{"compound": "W₃Cr₁₃", "space_group": "Amm2", "method": "r2SCAN meta-GGA", "number of electrons in occupied 5d states per W atom": 5.0, "occupied W 5d band center relative to the Fermi level [eV]": -2.91, "number of electrons in occupied 3d states per Cr atom": 5.0, "occupied Cr 3d band center relative to the Fermi level [eV]": -2.46}
{"compound": "AcSb₃S₆", "space_group": "P2₁/m", "method": "r²SCAN+rVV10", "number of electrons in occupied 6d states per Ac atom": 1.8, "number of electrons in occupied 5f states per Ac atom": 0.5, "VBM-referenced center of mass of the occupied Ac 5f partial DOS [eV]": -2.69, "number of electrons in occupied 5s states per Sb atom": 1.9, "VBM-referenced center of mass of the occupied Sb 5s partial DOS [eV]": -8.12, "number of electrons in occupied 5p states per Sb atom": 2.3}
{"compound": "Ba₄PbAt₄", "space_group": "C2/m", "method": "r²SCAN+rVV10", "number of electrons in occupied 6p states per At atom": 5.7, "VBM-referenced center of mass of the occupied At 6p partial DOS [eV]": -4.01}
{"compound": "Ba₈SrAu₆", "space_group": "R3̄", "method": "r²SCAN+rVV10", "number of electrons in occupied 5p states per Ba atom": 6.0, "occupied Ba 5p band center relative to the Fermi level [eV]": -14.49, "number of electrons in occupied 5d states per Au atom": 9.8, "occupied Au 5d band center relative to the Fermi level [eV]": -4.88}